First-principles data

LaRuPtGe₂ (P4/nmm); DFT (r2SCAN); PDOS(E_F) of lanthanum 5d orbitals per eV per atom of La 0.46; PDOS(E_F) of lanthanum 4f orbitals per eV per atom of La 0.086; PDOS(E_F) of ruthenium 4d orbitals per eV per atom of Ru 0.42; PDOS(E_F) of platinum 5d orbitals per eV per atom of Pt 0.24; PDOS(E_F) of germanium 4s orbitals per eV per atom of Ge 0.057; PDOS(E_F) of germanium 4p orbitals per eV per atom of Ge 0.33
LiLaZn₂H₈ (P3̄); r2SCAN + spin-orbit coupling; spin splitting of the valence band 0.00 meV; valence-band linear Rashba/Dresselhaus spin-splitting coefficient 0.00 eV Å; conduction-band spin splitting 0.00 meV; linear spin-splitting coefficient of the conduction band 0.00 eV Å
LiSmSn₂ (Cmcm); DFT (r2SCAN); volume-normalized absorption cross section of a small nanosphere in water (400–700 nm) 14 μm²/μm³; volume-normalized absorption cross section of a small nanosphere in water (700–1350 nm) 4.8 μm²/μm³
MgCoSb (P4/nmm); DFT (r2SCAN); shear elastic modulus 44.0 GPa; elastic modulus 111 GPa; Poisson's ratio 0.27; volumetric mass density 6.24 g cm⁻³; hydrostatic bulk modulus 79.5 GPa; A_U 0.44
AuBe5-type UNi₅; DFT (r2SCAN); reflectivity for light of wavelength 450 nm 58 %; reflectivity for light of wavelength 550 nm 63 %; reflectivity for light of wavelength 633 nm 61 %; reflectivity for light of wavelength 650 nm 60 %
Na₂ZnSnO₄ (P2/m); DFT (r2SCAN); conduction-band effective mass 0.33 m0
Ba2IrO4 (I4/mmm); DFT (r2SCAN); plasma frequency ω_p 2.49 eV; root-mean-square Fermi velocity 3.11 ×10⁵ m/s; figure of merit ρ_0λ 26.6 ×10⁻¹⁶ Ω m²; smallest principal plasma frequency 0.26 eV; highest plasma frequency ω_p in any direction 3.05 eV; ρλ product along the best axis 17.8 ×10⁻¹⁶ Ω m²
Cs2HgGeCl6 (Fm-3m); r2SCAN+rVV10; VB1–VB2 splitting 1.76 eV
tetragonal lithamide; DFT (r2SCAN); conduction-band effective mass parallel to the ab plane 0.58 m0; electron m* (∥ c) 0.56 m0
Ba2LuS3Br (P4/nmm); r2SCAN+rVV10; EFG V_zz (Lu) 17.9 ×10²¹ V/m²; EFG asymmetry parameter η at the Lu site 0.00; magnitude of the Lu quadrupole coupling constant 1511 MHz; frequency of the uppermost Lu NQR line 324 MHz; EFG V_zz (Br) 1.28 ×10²¹ V/m²; EFG asymmetry parameter η at the Br site 0.00
Ti₃Se₄ (P6₃/m); DFT (r2SCAN); d ln μ/d ln V of the magnetic moment μ 3.57; hydrostatic bulk modulus 58.0 GPa
EuHfRh₂ (P4/mmm); DFT (r2SCAN); μ_0M 1.05 T; Fermi-level spin polarization 42 %
Ac₂NiCoO₆ (R3̄); r2SCAN+U; electron occupation of the 5f subshell per actinium atom 0.4; mean energy of the filled actinium 5f states measured from the valence band edge -2.81 eV; electron occupation of the 2p subshell per oxygen atom 4.8; mean energy of the filled oxygen 2p states measured from the valence band edge -2.70 eV
BiMgTi(PO₄)₃ (R3c); DFT (r2SCAN); average QTAIM charge of Bi 2.12 e; average QTAIM charge of Mg 1.79 e; average QTAIM charge of Ti 2.42 e; average QTAIM charge of P 3.88 e; average QTAIM charge of O -1.50 e
K3CePu2S6 (C2/m); r2SCAN+rVV10; μ_0M 0.39 T
C₁₁H₁₀N₂O₅S (P1̄); r2SCAN+rVV10; electron density-of-states effective mass 6.8 m0; effective DOS N_c (T = 300 K) 4.4e+20 cm⁻³; energy offset of the second conduction band from the first 0.03 eV; effective mass of a hole (m*_h) 12 m0; hole density-of-states effective mass 9.9 m0; 300 K effective density of valence-band states N_V 7.8e+20 cm⁻³
CaAg5Zn7 (Imm2); DFT (r2SCAN); average QTAIM atomic volume of Ca 14.3 Å³; average QTAIM atomic volume of Ag 19.4 Å³; average QTAIM atomic volume of Zn 16.1 Å³
YIrSi₃ (I4mm); DFT (r2SCAN); 11 component of the elastic stiffness tensor in Voigt notation 223 GPa; 12 component of the elastic stiffness tensor in Voigt notation 78.3 GPa; 13 component of the elastic stiffness tensor in Voigt notation 99.9 GPa; 33 component of the elastic stiffness tensor in Voigt notation 255 GPa; 44 component of the elastic stiffness tensor in Voigt notation 66.5 GPa; 66 component of the elastic stiffness tensor in Voigt notation 55.5 GPa
Pt₆Cu₅Si (Immm); DFT (r2SCAN); DOS(E_F) 0.35 per eV per atom
Y₄Sc₃ (C2/m); DFT (r2SCAN); worst-axis ρ_0λ 65.1 ×10⁻¹⁶ Ω m²
CsNa₂HgF₆ (C2/m); DFT (r2SCAN); V/N 16 Å3/atom
BaRh₅As₂ (Immm); DFT (r2SCAN); PDOS(E_F) of barium 5d orbitals per eV per atom of Ba 0.16; PDOS(E_F) of rhodium 4d orbitals per eV per atom of Rh 0.53; PDOS(E_F) of arsenic 4s orbitals per eV per atom of As 0.029; PDOS(E_F) of arsenic 4p orbitals per eV per atom of As 0.21
rhombohedral neodymium oxide fluoride; hybrid DFT (HSE06) (remark: 4f levels left out); computed band gap 6.0 eV
Y3ScCu4 (P4/mmm); DFT (r2SCAN); 11 component of the elastic stiffness tensor in Voigt notation 129 GPa; 12 component of the elastic stiffness tensor in Voigt notation 52.2 GPa; 13 component of the elastic stiffness tensor in Voigt notation 53.6 GPa; 33 component of the elastic stiffness tensor in Voigt notation 133 GPa; 44 component of the elastic stiffness tensor in Voigt notation 37.3 GPa; 66 component of the elastic stiffness tensor in Voigt notation 41.8 GPa